Computed values

Compound, System, Method, Remark, "Si 2p3/2 core-level binding energy (CLBE, from the surface's pre-adsorption vacuum level, aligned to one measured peak) [eV]", Si 2p3/2 core-level shift with respect to the substrate line [eV], ΔBE_initial(Si 2p3/2) vs. substrate peak [eV], "Si 2p3/2 XPS shift due to final-state effects, measured from the substrate's own peak [eV]"
pristine p(2×2)-reconstructed Si(100) with buckled dimers, "surface Si atom (bonded to 3 Si, and to S of the adsorbate; 0.2 Å below the adsorbate-free surface's top heavy atom) beside reacted H2S (split into SH (on Si) and H (on Si)), at a coverage of 0.85/nm²", r2SCAN ΔSCF on r2SCAN+rVV10 geometries, "its lab check passed, but had no case like this; other products may be lower", 104.56, 0.31, 0.21, 0.10